DFT results

## BPSG with an atomic ratio B:P:Si = 3:2:14 (modeled as Si₂₈B₆P₄O₇₅), reaction P=O + HCl → P(Cl)-OH of one molecule with one P=O bond, at one 1.45 Å P=O bond chosen for both a low-energy transition state and a low-energy product, with the attacked P bonded to 4 O and the double-bonded O bonded to 1 P
transition-state theory on r2SCAN+rVV10 results
remark: not checked against measurements; the glass is a bond-switching model; no tunnelling or back reaction
log10 prefactor (s⁻¹, incl. ZPE term, 900 °C): 12.6

## amorphous SiO_x network with stoichiometry x = 1.75 (represented by Si₄₀O₇₀), reaction Si-O + H2 → Si-H + H-O of one molecule with one Si-O bond, at a typical Si–O–Si linkage of 123°, breaking bond 1.61 Å, target Si bonded to 4 O, leaving O to 2 Si
transition-state theory on r2SCAN+rVV10 results
remark: not checked against measurements; the glass is a bond-switching model; the highest of 2 saddles; no tunnelling or back reaction
log10 prefactor (s⁻¹, incl. ZPE term, 25 °C): 9.4
intrinsic rate constant at 400 °C with the molecule in place at the bond (log10 of the value in s⁻¹): -11.7
log10(r/s⁻¹) for the per-bond rate r at 400 °C and an equilibrium gas pressure of 1 bar: -14.5
log10 prefactor (s⁻¹, incl. ZPE term, 400 °C): 9.5
intrinsic rate constant at 900 °C with the molecule in place at the bond (log10 of the value in s⁻¹): -2.8
log10(r/s⁻¹) for the per-bond rate r at 900 °C and an equilibrium gas pressure of 1 bar: -5.6